Computed values

Crystal & Symmetry & Functional & Result \\
\hline
MoNbFeO$_6$ & P4$_2$nm & r2SCAN+U & DOS effective mass m$_d$* of the conduction band 6.5 m₀; effective density of states in the conduction band at 300 K 4.2e+20 cm^-3; energy offset of the next same-spin conduction band 0.00 eV; hole eff. mass 7.4 m₀; valence band DOS mass 19 m₀; 300 K effective density of valence-band states N$_V$ 2e+21 cm^-3 \\
HfCaF$_6$ & Cmme & DFT-r2SCAN & DOS effective mass m$_d$* of the conduction band 11 m₀; effective density of states in the conduction band at 300 K 9.4e+20 cm^-3; energy distance from the lowest conduction band to the next 0.07 eV; hole eff. mass 3.4 m₀; valence band DOS mass 3.7 m₀; 300 K effective density of valence-band states N$_V$ 1.8e+20 cm^-3 \\
Rb5AsSe4Cl2 & Amm2 & r2SCAN+rVV10 & DOS effective mass m$_d$* of the conduction band 2.0 m₀; effective density of states in the conduction band at 300 K 7.4e+19 cm^-3; energy distance from the lowest conduction band to the next 1.82 eV; hole eff. mass 2.4 m₀; valence band DOS mass 3.4 m₀; 300 K effective density of valence-band states N$_V$ 1.6e+20 cm^-3 \\
Ba3Br2F4 & I4/mmm & DFT-r2SCAN & DOS effective mass m$_d$* of the conduction band 0.68 m₀; effective density of states in the conduction band at 300 K 1.4e+19 cm^-3; energy distance from the lowest conduction band to the next 0.13 eV; hole eff. mass 2.4 m₀; valence band DOS mass 6.3 m₀; 300 K effective density of valence-band states N$_V$ 4e+20 cm^-3 \\
Cd$_2$SrO$_3$ & Immm & DFT-r2SCAN & DOS effective mass m$_d$* of the conduction band 0.22 m₀; effective density of states in the conduction band at 300 K 2.7e+18 cm^-3; energy distance from the lowest conduction band to the next 4.13 eV; hole eff. mass 1.1 m₀; valence band DOS mass 7.2 m₀; 300 K effective density of valence-band states N$_V$ 4.9e+20 cm^-3 \\
Al$_3$Bi$_5$Br$_{12}$ & R-3c & r2SCAN+rVV10 & DOS effective mass m$_d$* of the conduction band 6.8 m₀; effective density of states in the conduction band at 300 K 4.4e+20 cm^-3; energy distance from the lowest conduction band to the next 0.00 eV; hole eff. mass 5.6 m₀; valence band DOS mass 11 m₀; 300 K effective density of valence-band states N$_V$ 8.9e+20 cm^-3 \\
triclinic Sn$_2$P$_2$O$_7$ & - & DFT-r2SCAN & DOS effective mass m$_d$* of the conduction band 0.90 m₀; effective density of states in the conduction band at 300 K 2.1e+19 cm^-3; energy distance from the lowest conduction band to the next 0.56 eV; hole eff. mass 8.5 m₀; valence band DOS mass 7.3 m₀; 300 K effective density of valence-band states N$_V$ 5e+20 cm^-3 \\
U$_2$Cs$_2$S$_5$ & Cmce & r2SCAN+rVV10 & DOS effective mass m$_d$* of the conduction band 5.9 m₀; effective density of states in the conduction band at 300 K 3.6e+20 cm^-3; energy offset of the next same-spin conduction band 0.01 eV; hole eff. mass 11 m₀; valence band DOS mass 6.8 m₀; 300 K effective density of valence-band states N$_V$ 4.4e+20 cm^-3 \\
C$_7$H$_{16}$N$_2$O$_9$ & P2$_1$2$_1$2 & r2SCAN+rVV10 & DOS effective mass m$_d$* of the conduction band 11 m₀; effective density of states in the conduction band at 300 K 9e+20 cm^-3; energy distance from the lowest conduction band to the next 0.00 eV; hole eff. mass 4.2 m₀; valence band DOS mass 6.8 m₀; 300 K effective density of valence-band states N$_V$ 4.5e+20 cm^-3 \\
MnMg$_2$LaN$_4$ & Pmn2$_1$ & DFT-r2SCAN & DOS effective mass m$_d$* of the conduction band 1.9 m₀; effective density of states in the conduction band at 300 K 6.5e+19 cm^-3; energy offset of the next same-spin conduction band 0.26 eV; ΔE from CBM to opposite-spin CBM 0.59 eV; hole eff. mass 2.8 m₀; valence band DOS mass 5.6 m₀ \\
PuCu$_2$Na$_2$S$_4$ & C2/m & DFT-r2SCAN & DOS effective mass m$_d$* of the conduction band 11 m₀; effective density of states in the conduction band at 300 K 8.9e+20 cm^-3; energy offset of the next same-spin conduction band 0.02 eV; hole eff. mass 1.6 m₀; valence band DOS mass 3.5 m₀; 300 K effective density of valence-band states N$_V$ 1.7e+20 cm^-3 \\
AgYS$_2$ & P-42$_1$m & DFT-r2SCAN & DOS effective mass m$_d$* of the conduction band 0.51 m₀; effective density of states in the conduction band at 300 K 9.1e+18 cm^-3; energy distance from the lowest conduction band to the next 0.19 eV; hole eff. mass 0.71 m₀; valence band DOS mass 0.69 m₀; 300 K effective density of valence-band states N$_V$ 1.4e+19 cm^-3 \\
MnBiLiF$_6$ & P-31c & r2SCAN+U & DOS effective mass m$_d$* of the conduction band 0.98 m₀; effective density of states in the conduction band at 300 K 2.4e+19 cm^-3; energy offset of the next same-spin conduction band 0.65 eV; hole eff. mass 7.5 m₀; valence band DOS mass 8.8 m₀; 300 K effective density of valence-band states N$_V$ 6.6e+20 cm^-3 \\
AuCoO$_2$ & R-3m & r2SCAN+U & DOS effective mass m$_d$* of the conduction band 2.7 m₀; effective density of states in the conduction band at 300 K 1.1e+20 cm^-3; energy distance from the lowest conduction band to the next 1.46 eV; hole eff. mass 0.58 m₀; valence band DOS mass 2.4 m₀; 300 K effective density of valence-band states N$_V$ 9.5e+19 cm^-3 \\
C12H16Cl2CuN4O2 & P-1 & r2SCAN+rVV10 & DOS effective mass m$_d$* of the conduction band 15 m₀; effective density of states in the conduction band at 300 K 1.5e+21 cm^-3; energy offset of the next same-spin conduction band 1.03 eV; hole eff. mass 16 m₀; valence band DOS mass 8.4 m₀; 300 K effective density of valence-band states N$_V$ 6.1e+20 cm^-3 \\
C$_{14}$H$_8$AuFeN$_7$ & C2/m & r2SCAN+rVV10 & DOS effective mass m$_d$* of the conduction band 8.2 m₀; effective density of states in the conduction band at 300 K 5.9e+20 cm^-3; energy distance from the lowest conduction band to the next 0.02 eV; hole eff. mass 3.5 m₀; valence band DOS mass 3.1 m₀; 300 K effective density of valence-band states N$_V$ 1.4e+20 cm^-3 \\